Computed values

## Ca$_3$Ga$_2$P$_4$(1 0 0) slab [C2/c], Ga termination above P, from the bulk band edges
HSE06 hybrid DFT results
electron affinity χ: 2.72 eV

## C20H28CoNa2O26(110) [P-1, no. 2], top layer HO3, then CH5O, from the bulk band edges
HSE06 hybrid DFT results
electron affinity χ: 3.83 eV

## CdZn2O3 [Cc], (010) surface, ending in CdZnO over O, from the bulk band edges
HSE06 hybrid DFT results
electron affinity χ: 4.81 eV

## Cu$_2$MgSiTeSe$_3$(1 1 -1) slab [Cm], half a plane of Mg termination above Se, from the bulk band edges
r2SCAN meta-GGA results
electron affinity χ: 3.85 eV

## Zn$_2$Sn$_2$SbAs$_3$(0 0 1) slab [C2], half a plane of Sb termination above Zn, from the bulk band edges
r²SCAN+rVV10 results
electron affinity χ: 4.24 eV

## In$_2$F$_3$(2 0 -1) slab [C2/m], F termination above In, from the bulk band edges
r2SCAN meta-GGA results
electron affinity χ: 3.75 eV

## ScAl3C3 [P63/mmc], (10-10) surface, ending in Al2C (out of Al3C3) over AlC2 (out of Al3C3) and 2 Sc, from the bulk band edges
r2SCAN meta-GGA results
electron affinity χ: 3.65 eV

## MnPt$_3$O$_6$(1 0 0) slab [Cmmm], half a plane of Pt termination above 2 O, from the bulk band edges
HSE06 hybrid DFT results
electron affinity χ: 4.61 eV

## Mg6HfS8 [Fm-3m], (100) surface, ending in Mg4S4 over Mg2HfS4, from the bulk band edges
r2SCAN meta-GGA results
electron affinity χ: 2.95 eV

## thortveitite-type Mn$_2$P$_2$O$_7$(1 1 -1) slab, half a plane of O termination above half a plane of O and P, from the bulk band edges
r²SCAN+U results
electron affinity χ: 3.41 eV

## Sr$_3$IrO$_6$(01-12) slab [R-3], Sr termination above 2 O, Sr and 2 O, from the bulk band edges
HSE06 hybrid DFT results
electron affinity χ: 2.54 eV

## SrB$_{12}$H$_{12}$(11-20) slab [P31c], H (out of BH$_2$) termination above H (out of BH), H, B (out of BH), BH, B, BH (out of BH$_2$) and BH, from the bulk band edges
HSE06 hybrid DFT results
electron affinity χ: 1.47 eV